Calculated properties

We ran MACE-MPA-0 (machine-learned potential) on Co₉Ti₂Ta (P3̄m1) and found that its bulk modulus is 203 GPa.
We ran SevenNet-0 (machine-learned potential) on Be₆CdS₇ (R3m) and found that its elastic constant C44 is 28.51 GPa, its Poisson's ratio (Hill average) is 0.309, its longitudinal speed of sound in a polycrystal is 6.785 km/s, its transverse speed of sound in a polycrystal is 3.566 km/s and its elastic Debye temperature is 473.5 K.
When AlLiCs₂Cl₆ (P3̄m1) is calculated with HSE06+BSE, the binding energy of the lowest direct exciton is 1.187 eV and the refractive index at 589 nm with excitons is 1.806.
When Pd₂CaAs₄ (I4/mmm) is calculated with r2SCAN, the density is 5.786 g/cm³, the mean distance to the nearest neighbour is 2.568 Å, the lattice constant a is 7.615 Å, the lattice constant c is 5.470 Å and the mean distance from As to its 4 nearest neighbours is 2.466 Å.